DFT results

Crystal & System & Method & Remark & Result \\
\hline
B impurity at the bcc W Σ9 (114)[1-10] symmetric tilt GB & interstitial occupancy, solute areal density of 1.17×10¹⁴ cm⁻² & DFT (r2SCAN) & - & closest B-W approach 2.27 Å; Q_Bader of solute B -1.21 e; additional expansion perpendicular to the boundary plane vs. the clean boundary 0.05 Å \\
gas-phase reaction TiCl4(C2H4) → TiCl4 + C2H4 & - & PBE0-D3(BJ) & not checked against measurements; a ligand is only loosely held & bond dissociation energy at 298 K (as an enthalpy) 7.2 kJ/mol; entropy of reaction, ΔS_rxn (T = 298 K, P = 1 bar) 101 J/(mol K) \\
CFCOH on Rh(211) & - & detailed balance with unit sticking on optB88-vdW//rev-vdW-DF2 & the same calculation in rev-vdW-DF2 missed its lab check on binding energies & desorption rate constant at 200 °C, log10(k/s⁻¹) -29.4; desorption rate constant at 300 °C, log10(k/s⁻¹) -21.0; desorption rate constant at 400 °C, log10(k/s⁻¹) -15.1 \\
CaHfO3 with the perovskite structure & (111)-oriented film under +2% biaxial strain, space group P21/c, pseudocubic setting with a ≤ b ≤ c & DFT-LDA & the same calculation in r2SCAN+rVV10 missed its lab check; r2SCAN+rVV10 missed a lab check of how strain shifts anatase's soft mode & frequency of the soft mode polarized along a 181 1/cm; b-axis soft-mode frequency 181 1/cm; frequency of the c-polarised soft phonon 83 1/cm; soft-mode dielectric strength normalised to the sum over all polar phonons (E ∥ a) 0.19; relative contribution of the soft mode to the lattice dielectric constant along b 0.19; proportion of the ionic dielectric response along c arising from the soft phonon 0.37 \\
non-crystalline SiO2 with 4.1 surface OH groups per square nanometer & reaction O-H* + Mo(PhEt)2 → O-Mo(PhEt)(PhEt·H)* (Mo(PhEt)2 = bis(ethylbenzene)molybdenum) at a full inhibitor layer of (dimethylamino)trimethylsilane (bound by SiMe3(NMe2) + H* → SiC3H9* + C2H7N; 2.8 per nm²), less one molecule per cell,, lateral cell area: 1.45 nm² & HSE06-D3(BJ)//r2SCAN+rVV10 & not checked against measurements; one patch of a glass that a learned potential made; the slab has a lower form & ΔEr for forming the adsorbed products from the non-interacting reactants 0.15 eV \\
the first transition state in the aqueous cleavage of the Si-N bond of Si(NHSiH3)3-NH2 (a cluster model of silicon nitride) by OH⁻ with N(CH3)4⁺ & 3 further explicit waters, etchant at 1 mol/L, its parts already together, associative path; at this point: Si-O forms & ωB97M-V/SMD//B3LYP-D4 & - & Wiberg bond order (WBO) of the silicon–nitrogen bond to the leaving group 0.75; intrinsic atomic orbital partial charge on the central silicon atom 1.71 e; intrinsic atomic orbital (IAO) charge of the departing nitrogen -1.00 e; Wiberg bond index of the forming Si–O bond 0.15 \\
BrF3 adsorbed on the bare (111) facet of Cu & coverage 1.14 per nm², reacted: split into Br (on Cu) and 3 × F (on Cu), 3 Br-F bonds opened & rev-vdW-DF2 & - & shortest interfacial Br-Cu bond, adsorbate Br to substrate Cu 2.48 Å \\
added fluorine atom in amorphous Ti35Si22N43 & ensemble average over cells, tunneling effects ignored & PBEsol + harmonic transition-state theory on rescaled r2SCAN geometries and vibrations & not checked against measurements; the glass itself settled at a site, which makes this unsure; for H in metallic glasses such barriers are mostly above the measured ones; a learned potential made the glass; may be off by several orders of magnitude & base-10 logarithm of the diffusivity in m²/s at 25 °C -48.0; base-10 logarithm of the diffusivity in m²/s at 100 °C -39.7; base-10 logarithm of the diffusivity in m²/s at 400 °C -25.0 \\